Simulation summary

Task: estimate the PBE+D3(BJ) result for TaWSe$_4$ in No. 187.
Answer: formation energy -0.68 eV atom⁻¹

Task: estimate the DFT-PBEsol result for Li6BiAs in P4/mmm.
Answer: hole eff. mass (directional harmonic avg.) 0.268 m0, polycrystalline shear modulus in the Voigt-Reuss-Hill approximation 27.75 GPa, VRH Young's modulus 65.71 GPa, C11 88.96 GPa and C12 -11.54 GPa